{"compound": "H(ads) on bare Pt(111), atomic adsorption", "system": "coverage 0.94 per nm²", "method": "r2SCAN+rVV10", "remark": "the program warned about an electronic state", "length of the shortest adsorbate-to-surface H-Pt bond [angstrom]": 1.85}